Computed values

crystal, space group, method, HSE06 electron affinity of the most stable surface [eV]
Nb6Mo3O38Se6(001), C2, "HSE06, with the vacuum from r2SCAN+rVV10", 5.92